Calculated properties

gas-phase ligand exchange between Ti(CH3)Cl3 and Si2H6 to form TiHCl3 and CH3SiH2SiH3 / transition-state theory with Eckart tunneling on PBE0-D3(BJ)//ωB97X-D3(BJ) (remark: not checked against measurements) / log10 k at 100 °C (high-pressure limit, k in cm³ molecule⁻¹ s⁻¹): -29.5 / log10 k at 200 °C (high-pressure limit, k in cm³ molecule⁻¹ s⁻¹): -26.5 / log10 k at 300 °C (high-pressure limit, k in cm³ molecule⁻¹ s⁻¹): -24.6 / log10 k at 400 °C (high-pressure limit, k in cm³ molecule⁻¹ s⁻¹): -23.2
silylation channel of the gas-phase AlF3 + Si2H6 reaction leading to Al(SiH3)F2 + SiH3F / transition-state theory with Eckart tunneling on PW6B95-D3(BJ)//ωB97X-D3(BJ) (remark: not checked against measurements) / log10 k at 100 °C (high-pressure limit, k in cm³ molecule⁻¹ s⁻¹): -23.2 / log10 k at 200 °C (high-pressure limit, k in cm³ molecule⁻¹ s⁻¹): -21.2 / log10 k at 300 °C (high-pressure limit, k in cm³ molecule⁻¹ s⁻¹): -19.9 / log10 k at 400 °C (high-pressure limit, k in cm³ molecule⁻¹ s⁻¹): -18.9
the gas-phase oxidative addition Ir(MeCp) + NH3 → IrH(MeCp)(NH2) / transition-state theory with Eckart tunneling on PW6B95-D3(BJ)//ωB97X-D3(BJ) (remark: the same calculation in ωB97M-V missed its lab check on rates; in ωB97M-V at 300 °C it's limited by collisions, so only an upper bound; needs a change of spin, so may be far slower; overstated, as the saddle lies below the reactants; may be far slower at low pressure; strong spin-orbit coupling is left out) / base-10 logarithm of the bimolecular rate constant in cm³ molecule⁻¹ s⁻¹ for the triplet path at 100 °C in the high-pressure limit: -9.3 / base-10 logarithm of the bimolecular rate constant in cm³ molecule⁻¹ s⁻¹ for the triplet path at 200 °C in the high-pressure limit: -9.2 / base-10 logarithm of the bimolecular rate constant in cm³ molecule⁻¹ s⁻¹ for the triplet path at 300 °C in the high-pressure limit: -9.2 / base-10 logarithm of the bimolecular rate constant in cm³ molecule⁻¹ s⁻¹ for the triplet path at 400 °C in the high-pressure limit: -9.2
the gas-phase protolysis SiCl4 + (CH3)3CNH2 → SiCl3NHC(CH3)3 + HCl / transition-state theory with Eckart tunneling on ωB97M-V//ωB97X-D3(BJ) (remark: this method missed its lab check on rates) / log10 k at 100 °C (high-pressure limit, k in cm³ molecule⁻¹ s⁻¹): -22.6 / log10 k at 200 °C (high-pressure limit, k in cm³ molecule⁻¹ s⁻¹): -21.0 / log10 k at 300 °C (high-pressure limit, k in cm³ molecule⁻¹ s⁻¹): -20.0 / log10 k at 400 °C (high-pressure limit, k in cm³ molecule⁻¹ s⁻¹): -19.3
abstraction MoF5(g) + CH3(g) → MoF4(g) + CH3F(g) / transition-state theory with Eckart tunneling on CCSD(T)//ωB97X-D3(BJ) (remark: not checked against measurements; a large T1 diagnostic; its basis overbinds saddles with such heavy atoms, so the barrier is probably too low) / log10 k at 100 °C (high-pressure limit, k in cm³ molecule⁻¹ s⁻¹): -21.3 / log10 k at 200 °C (high-pressure limit, k in cm³ molecule⁻¹ s⁻¹): -19.4 / log10 k at 300 °C (high-pressure limit, k in cm³ molecule⁻¹ s⁻¹): -18.2 / log10 k at 400 °C (high-pressure limit, k in cm³ molecule⁻¹ s⁻¹): -17.3
gas-phase ligand exchange between ReCl5 and Si2H6 to form ReHCl4 and SiH3SiH2Cl / transition-state theory with Eckart tunneling on ωB97M-V//ωB97X-D3(BJ) (remark: not checked against measurements; strong spin-orbit coupling is left out) / log10 k at 100 °C (high-pressure limit, k in cm³ molecule⁻¹ s⁻¹): -20.1 / log10 k at 200 °C (high-pressure limit, k in cm³ molecule⁻¹ s⁻¹): -18.9 / log10 k at 300 °C (high-pressure limit, k in cm³ molecule⁻¹ s⁻¹): -18.1 / log10 k at 400 °C (high-pressure limit, k in cm³ molecule⁻¹ s⁻¹): -17.5
vapor-phase oxidative addition (OA) step Pt(CH3)2(CO)2 + SiH4 → PtH(SiH3)(CH3)2(CO)2 / transition-state theory with Eckart tunneling on ωB97M-V//ωB97X-D3(BJ) (remark: this method missed its lab check on rates; may be far slower at low pressure) / log10 k at 100 °C (high-pressure limit, k in cm³ molecule⁻¹ s⁻¹): -25.9 / log10 k at 200 °C (high-pressure limit, k in cm³ molecule⁻¹ s⁻¹): -23.2 / log10 k at 300 °C (high-pressure limit, k in cm³ molecule⁻¹ s⁻¹): -21.5 / log10 k at 400 °C (high-pressure limit, k in cm³ molecule⁻¹ s⁻¹): -20.2
gas-phase reaction WCl5 + CH3OH → W(CH3O)Cl4 + HCl / transition-state theory with Eckart tunneling on CCSD(T)//ωB97X-D3(BJ) (remark: the same calculation in ωB97M-V missed its lab check on rates; overstated, as the saddle lies below the reactants; strong spin-orbit coupling is left out; its basis overbinds saddles with such heavy atoms, so the barrier is probably too low) / log10 k at 100 °C (high-pressure limit, k in cm³ molecule⁻¹ s⁻¹): -12.6 / log10 k at 200 °C (high-pressure limit, k in cm³ molecule⁻¹ s⁻¹): -12.9 / log10 k at 300 °C (high-pressure limit, k in cm³ molecule⁻¹ s⁻¹): -13.0 / log10 k at 400 °C (high-pressure limit, k in cm³ molecule⁻¹ s⁻¹): -13.1
the gas-phase reaction Hf(N(CH3)2)3Cp + cyclo[NHSiH2NHSiH2] → Hf(cyclo[NSiH2NHSiH2])(N(CH3)2)2Cp + HN(CH3)2, second reactant: a molecular model of a silazane ring of two Si; surface modeled: silicon nitride / transition-state theory with Eckart tunneling on r2SCAN-D4//ωB97X-D3(BJ) (remark: not checked against measurements; a structure keeps a stray imaginary mode) / log10 k at 100 °C (high-pressure limit, k in cm³ molecule⁻¹ s⁻¹): -17.7 / log10 k at 200 °C (high-pressure limit, k in cm³ molecule⁻¹ s⁻¹): -17.5 / log10 k at 300 °C (high-pressure limit, k in cm³ molecule⁻¹ s⁻¹): -17.3 / log10 k at 400 °C (high-pressure limit, k in cm³ molecule⁻¹ s⁻¹): -17.1
gas-phase reaction MoO2Br2 + Si(OCH3)(OSiH3)3 → MoO2(CH3O)Br + SiBr(OSiH3)3, second reactant: a molecular model of a methoxy group; surface modeled: silica / transition-state theory with Eckart tunneling on r2SCAN-D4//ωB97X-D3(BJ) (remark: not checked against measurements; part of the path wasn't followed, so the barrier may be higher) / log10 k at 100 °C (high-pressure limit, k in cm³ molecule⁻¹ s⁻¹): -28.5 / log10 k at 200 °C (high-pressure limit, k in cm³ molecule⁻¹ s⁻¹): -26.2 / log10 k at 300 °C (high-pressure limit, k in cm³ molecule⁻¹ s⁻¹): -24.6 / log10 k at 400 °C (high-pressure limit, k in cm³ molecule⁻¹ s⁻¹): -23.4
gas-phase ligand exchange between TiBr4 and SiH2I2 to form TiBr3I and SiH2BrI / transition-state theory with Eckart tunneling on PBE0-D3(BJ)//ωB97X-D3(BJ) (remark: not checked against measurements) / log10 k at 100 °C (high-pressure limit, k in cm³ molecule⁻¹ s⁻¹): -27.6 / log10 k at 200 °C (high-pressure limit, k in cm³ molecule⁻¹ s⁻¹): -25.0 / log10 k at 300 °C (high-pressure limit, k in cm³ molecule⁻¹ s⁻¹): -23.2 / log10 k at 400 °C (high-pressure limit, k in cm³ molecule⁻¹ s⁻¹): -21.9
gas-phase reaction TaCl5 + N2H4 → Ta(NH2NH)Cl4 + HCl / transition-state theory with Eckart tunneling on r2SCAN-D4//ωB97X-D3(BJ) (remark: the same calculation in ωB97M-V missed its lab check on rates; overstated, as the saddle lies below the reactants) / log10 k at 100 °C (high-pressure limit, k in cm³ molecule⁻¹ s⁻¹): -14.0 / log10 k at 200 °C (high-pressure limit, k in cm³ molecule⁻¹ s⁻¹): -14.2 / log10 k at 300 °C (high-pressure limit, k in cm³ molecule⁻¹ s⁻¹): -14.4 / log10 k at 400 °C (high-pressure limit, k in cm³ molecule⁻¹ s⁻¹): -14.5
gas-phase reaction NbI5 + HCOOH → Nb(HCOO)I4 + HI / transition-state theory with Eckart tunneling on r2SCAN-D4//ωB97X-D3(BJ) (remark: the same calculation in ωB97M-V missed its lab check on rates; overstated, as the saddle lies below the reactants; another path may be far faster) / log10 k at 100 °C (high-pressure limit, k in cm³ molecule⁻¹ s⁻¹): -14.5 / log10 k at 200 °C (high-pressure limit, k in cm³ molecule⁻¹ s⁻¹): -14.5 / log10 k at 300 °C (high-pressure limit, k in cm³ molecule⁻¹ s⁻¹): -14.4 / log10 k at 400 °C (high-pressure limit, k in cm³ molecule⁻¹ s⁻¹): -14.3
silylation channel of the gas-phase CuCl + Si2H6 reaction leading to Cu(SiH3) + SiH3Cl / transition-state theory with Eckart tunneling on r2SCAN-D4//ωB97X-D3(BJ) (remark: not checked against measurements; overstated, as the saddle lies below the reactants) / log10 k at 100 °C (high-pressure limit, k in cm³ molecule⁻¹ s⁻¹): -9.4 / log10 k at 200 °C (high-pressure limit, k in cm³ molecule⁻¹ s⁻¹): -9.4 / log10 k at 300 °C (high-pressure limit, k in cm³ molecule⁻¹ s⁻¹): -9.4 / log10 k at 400 °C (high-pressure limit, k in cm³ molecule⁻¹ s⁻¹): -9.3
gas-phase reaction MoO2Br2 + Si(OCH3)(OSiH3)3 → MoO(OSi(OSiH3)3)(CH3O)Br2, second reactant: a molecular model of a methoxy group; surface modeled: silica / transition-state theory with Eckart tunneling on PW6B95-D3(BJ)//ωB97X-D3(BJ) (remark: not checked against measurements; part of the path wasn't followed, so the barrier may be higher) / log10 k at 100 °C (high-pressure limit, k in cm³ molecule⁻¹ s⁻¹): -22.6 / log10 k at 200 °C (high-pressure limit, k in cm³ molecule⁻¹ s⁻¹): -21.6 / log10 k at 300 °C (high-pressure limit, k in cm³ molecule⁻¹ s⁻¹): -20.9 / log10 k at 400 °C (high-pressure limit, k in cm³ molecule⁻¹ s⁻¹): -20.4
the gas-phase protolysis SiH4 + HCl → SiH3Cl + H2 / transition-state theory with Eckart tunneling on ωB97M-V//ωB97X-D3(BJ) (remark: this method missed its lab check on rates) / log10 k at 100 °C (high-pressure limit, k in cm³ molecule⁻¹ s⁻¹): -33.8 / log10 k at 200 °C (high-pressure limit, k in cm³ molecule⁻¹ s⁻¹): -29.1 / log10 k at 300 °C (high-pressure limit, k in cm³ molecule⁻¹ s⁻¹): -26.1 / log10 k at 400 °C (high-pressure limit, k in cm³ molecule⁻¹ s⁻¹): -23.9
the gas-phase addition OsO4 + SiH4 → OsH(O)3(SiH3O) / transition-state theory with Eckart tunneling on CCSD(T)//ωB97X-D3(BJ) (remark: not checked against measurements; may be far slower at low pressure; its basis overbinds saddles with such heavy atoms, so the barrier is probably too low) / log10 k at 100 °C (high-pressure limit, k in cm³ molecule⁻¹ s⁻¹): -31.2 / log10 k at 200 °C (high-pressure limit, k in cm³ molecule⁻¹ s⁻¹): -27.2 / log10 k at 300 °C (high-pressure limit, k in cm³ molecule⁻¹ s⁻¹): -24.6 / log10 k at 400 °C (high-pressure limit, k in cm³ molecule⁻¹ s⁻¹): -22.7
bimolecular gas-phase addition step H2O + WOF4 → W(OH)2F4 / transition-state theory with Eckart tunneling on ωB97M-V//ωB97X-D3(BJ) (ωB97X-V for some structures) (remark: not checked against measurements; may be far slower at low pressure) / log10 k at 100 °C (high-pressure limit, k in cm³ molecule⁻¹ s⁻¹): -22.5 / log10 k at 200 °C (high-pressure limit, k in cm³ molecule⁻¹ s⁻¹): -20.6 / log10 k at 300 °C (high-pressure limit, k in cm³ molecule⁻¹ s⁻¹): -19.3 / log10 k at 400 °C (high-pressure limit, k in cm³ molecule⁻¹ s⁻¹): -18.4
the gas-phase protolysis Zn(CH3)2 + HCl → Zn(CH3)Cl + CH4 / transition-state theory with Eckart tunneling on PW6B95-D3(BJ)//ωB97X-D3(BJ) (remark: the same calculation in ωB97M-V missed its lab check on rates) / log10 k at 100 °C (high-pressure limit, k in cm³ molecule⁻¹ s⁻¹): -16.6 / log10 k at 200 °C (high-pressure limit, k in cm³ molecule⁻¹ s⁻¹): -15.7 / log10 k at 300 °C (high-pressure limit, k in cm³ molecule⁻¹ s⁻¹): -15.1 / log10 k at 400 °C (high-pressure limit, k in cm³ molecule⁻¹ s⁻¹): -14.6
the gas-phase ligand exchange BCl3 + AlH3 → BHCl2 + AlH2Cl / transition-state theory with Eckart tunneling on PW6B95-D3(BJ)//ωB97X-D3(BJ) (remark: not checked against measurements; in ωB97M-V at 300 °C it's limited by collisions, so only an upper bound; overstated, as the saddle lies below the reactants; a second search found a slower path, over a saddle) / log10 k at 100 °C (high-pressure limit, k in cm³ molecule⁻¹ s⁻¹): -9.3 / log10 k at 200 °C (high-pressure limit, k in cm³ molecule⁻¹ s⁻¹): -9.3 / log10 k at 300 °C (high-pressure limit, k in cm³ molecule⁻¹ s⁻¹): -9.3 / log10 k at 400 °C (high-pressure limit, k in cm³ molecule⁻¹ s⁻¹): -9.2
gas-phase protolysis Ni(CH2CHCH2)Cp + HI → Ni(CH2CHCH2)I + CpH / transition-state theory with Eckart tunneling on ωB97M-V//ωB97X-D3(BJ) (remark: this method missed its lab check on rates) / log10 k at 100 °C (high-pressure limit, k in cm³ molecule⁻¹ s⁻¹): -20.7 / log10 k at 200 °C (high-pressure limit, k in cm³ molecule⁻¹ s⁻¹): -19.2 / log10 k at 300 °C (high-pressure limit, k in cm³ molecule⁻¹ s⁻¹): -18.2 / log10 k at 400 °C (high-pressure limit, k in cm³ molecule⁻¹ s⁻¹): -17.5
oxidative-addition channel of the gas-phase Ir(acac)(CO) + CH4 reaction leading to IrH(acac)(CH3)(CO), acac: acetylacetonate / transition-state theory with Eckart tunneling on r2SCAN-D4//ωB97X-D3(BJ) (remark: the same calculation in ωB97M-V missed its lab check on rates; in ωB97M-V at 300 °C it's limited by collisions, so only an upper bound; overstated, as the saddle lies below the reactants; may be far slower at low pressure) / log10 k at 100 °C (high-pressure limit, k in cm³ molecule⁻¹ s⁻¹): -9.2 / log10 k at 200 °C (high-pressure limit, k in cm³ molecule⁻¹ s⁻¹): -9.2 / log10 k at 300 °C (high-pressure limit, k in cm³ molecule⁻¹ s⁻¹): -9.2 / log10 k at 400 °C (high-pressure limit, k in cm³ molecule⁻¹ s⁻¹): -9.1
gas-phase oxidative addition of NH3 to Rh(acac) giving RhH(acac)(NH2), acac: acetylacetonate / transition-state theory with Eckart tunneling on ωB97M-V//ωB97X-D3(BJ) (remark: this method missed its lab check on rates; a ground state's spin is unsure; needs a change of spin, so may be far slower; may be far slower at low pressure) / base-10 logarithm of the bimolecular rate constant in cm³ molecule⁻¹ s⁻¹ for the singlet path at 100 °C in the high-pressure limit: -15.0 / base-10 logarithm of the bimolecular rate constant in cm³ molecule⁻¹ s⁻¹ for the singlet path at 200 °C in the high-pressure limit: -14.8 / base-10 logarithm of the bimolecular rate constant in cm³ molecule⁻¹ s⁻¹ for the singlet path at 300 °C in the high-pressure limit: -14.6 / base-10 logarithm of the bimolecular rate constant in cm³ molecule⁻¹ s⁻¹ for the singlet path at 400 °C in the high-pressure limit: -14.5
gas-phase protolysis Ru(EtCp)(dmpd) + N2H4 → Ru(NH2NH)(dmpd) + EtCpH, EtCpH: 1-ethylcyclopentadiene, dmpd: 2,4-dimethylpentadienyl / transition-state theory with Eckart tunneling on PW6B95-D3(BJ)//ωB97X-D3(BJ) (remark: the same calculation in ωB97M-V missed its lab check on rates; part of the path wasn't followed, so the barrier may be higher) / log10 k at 100 °C (high-pressure limit, k in cm³ molecule⁻¹ s⁻¹): -38.1 / log10 k at 200 °C (high-pressure limit, k in cm³ molecule⁻¹ s⁻¹): -33.3 / log10 k at 300 °C (high-pressure limit, k in cm³ molecule⁻¹ s⁻¹): -30.1 / log10 k at 400 °C (high-pressure limit, k in cm³ molecule⁻¹ s⁻¹): -27.9
gas-phase reaction Ru(C6H6) + Si(OH)4 → RuH(OSi(OH)3)(C6H6), second reactant: a molecular model of a silanol, in a model with no Si-H; surface modeled: silica / transition-state theory with Eckart tunneling on PW6B95-D3(BJ)//ωB97X-D3(BJ) (ωB97X-V for some structures) (remark: not checked against measurements; another of the model's groups binds in the highest saddle, which may lie too low; needs a change of spin, so may be far slower; overstated, as the saddle lies below the reactants) / base-10 logarithm of the bimolecular rate constant in cm³ molecule⁻¹ s⁻¹ for the singlet path at 100 °C in the high-pressure limit: -12.8 / base-10 logarithm of the bimolecular rate constant in cm³ molecule⁻¹ s⁻¹ for the singlet path at 200 °C in the high-pressure limit: -13.4 / base-10 logarithm of the bimolecular rate constant in cm³ molecule⁻¹ s⁻¹ for the singlet path at 300 °C in the high-pressure limit: -13.8 / base-10 logarithm of the bimolecular rate constant in cm³ molecule⁻¹ s⁻¹ for the singlet path at 400 °C in the high-pressure limit: -14.0
gas-phase reaction MoOCl4 + Si(NH2)(OSiH3)3 → Mo(NHSi(OSiH3)3)(OH)Cl4, second reactant: a molecular model of an amino group on oxide; surface modeled: silicon oxynitride / transition-state theory with Eckart tunneling on PW6B95-D3(BJ)//ωB97X-D3(BJ) (ωB97X-V for some structures) (remark: not checked against measurements) / log10 k at 100 °C (high-pressure limit, k in cm³ molecule⁻¹ s⁻¹): -34.1 / log10 k at 200 °C (high-pressure limit, k in cm³ molecule⁻¹ s⁻¹): -30.6 / log10 k at 300 °C (high-pressure limit, k in cm³ molecule⁻¹ s⁻¹): -28.2 / log10 k at 400 °C (high-pressure limit, k in cm³ molecule⁻¹ s⁻¹): -26.5
gas-phase ligand exchange between BBr3 and SiH3N(CH3)2 to form BBr2N(CH3)2 and SiH3Br / transition-state theory with Eckart tunneling on PBE0-D3(BJ)//ωB97X-D3(BJ) (remark: not checked against measurements; overstated, as the saddle lies below the reactants) / log10 k at 100 °C (high-pressure limit, k in cm³ molecule⁻¹ s⁻¹): -11.0 / log10 k at 200 °C (high-pressure limit, k in cm³ molecule⁻¹ s⁻¹): -12.0 / log10 k at 300 °C (high-pressure limit, k in cm³ molecule⁻¹ s⁻¹): -12.7 / log10 k at 400 °C (high-pressure limit, k in cm³ molecule⁻¹ s⁻¹): -13.1
bimolecular gas-phase addition step H2O + MoO2I2 → MoO(OH)2I2 / transition-state theory with Eckart tunneling on PBE0-D3(BJ)//ωB97X-D3(BJ) (remark: not checked against measurements; may be far slower at low pressure) / log10 k at 100 °C (high-pressure limit, k in cm³ molecule⁻¹ s⁻¹): -23.0 / log10 k at 200 °C (high-pressure limit, k in cm³ molecule⁻¹ s⁻¹): -21.2 / log10 k at 300 °C (high-pressure limit, k in cm³ molecule⁻¹ s⁻¹): -19.9 / log10 k at 400 °C (high-pressure limit, k in cm³ molecule⁻¹ s⁻¹): -18.9
gas-phase reaction Si(CH3)3(OCH3) + Si(OH)(NH2)3 → Si(CH3)3(OSi(NH2)3) + CH3OH, second reactant: a molecular model of a silanol on nitride; surface modeled: silicon nitride / transition-state theory with Eckart tunneling on r2SCAN-D4//ωB97X-D3(BJ) (remark: not checked against measurements) / log10 k at 100 °C (high-pressure limit, k in cm³ molecule⁻¹ s⁻¹): -31.2 / log10 k at 200 °C (high-pressure limit, k in cm³ molecule⁻¹ s⁻¹): -28.2 / log10 k at 300 °C (high-pressure limit, k in cm³ molecule⁻¹ s⁻¹): -26.2 / log10 k at 400 °C (high-pressure limit, k in cm³ molecule⁻¹ s⁻¹): -24.8
protolysis reaction TiCl4(g) + CH3CH(CH3)OH(g) → Ti(CH3CH(CH3)O)Cl3(g) + HCl(g) / transition-state theory with Eckart tunneling on ωB97M-V//ωB97X-D3(BJ) (remark: this method missed its lab check on rates) / log10 k at 100 °C (high-pressure limit, k in cm³ molecule⁻¹ s⁻¹): -16.5 / log10 k at 200 °C (high-pressure limit, k in cm³ molecule⁻¹ s⁻¹): -16.2 / log10 k at 300 °C (high-pressure limit, k in cm³ molecule⁻¹ s⁻¹): -15.9 / log10 k at 400 °C (high-pressure limit, k in cm³ molecule⁻¹ s⁻¹): -15.7
gas-phase reaction Ru(C2H5)Cp(CO)2 + SiCl(OSiH3)3 → RuCpCl(CO)2 + Si(OSiH3)3(CH2CH3), second reactant: a molecular model of a chloride; surface modeled: silica / transition-state theory with Eckart tunneling on r2SCAN-D4//ωB97X-D3(BJ) (remark: not checked against measurements) / log10 k at 100 °C (high-pressure limit, k in cm³ molecule⁻¹ s⁻¹): -42.2 / log10 k at 200 °C (high-pressure limit, k in cm³ molecule⁻¹ s⁻¹): -37.1 / log10 k at 300 °C (high-pressure limit, k in cm³ molecule⁻¹ s⁻¹): -33.7 / log10 k at 400 °C (high-pressure limit, k in cm³ molecule⁻¹ s⁻¹): -31.2
gas-phase insertion Si(CH3)3(N(CH3)2) + SiCl2 → CH3N(CH3)Si(CH3)2SiCl2CH3 / transition-state theory with Eckart tunneling on r2SCAN-D4//ωB97X-D3(BJ) (remark: the same calculation in ωB97M-V missed its lab check on rates; may be far slower at low pressure) / log10 k at 100 °C (high-pressure limit, k in cm³ molecule⁻¹ s⁻¹): -26.1 / log10 k at 200 °C (high-pressure limit, k in cm³ molecule⁻¹ s⁻¹): -24.1 / log10 k at 300 °C (high-pressure limit, k in cm³ molecule⁻¹ s⁻¹): -22.7 / log10 k at 400 °C (high-pressure limit, k in cm³ molecule⁻¹ s⁻¹): -21.7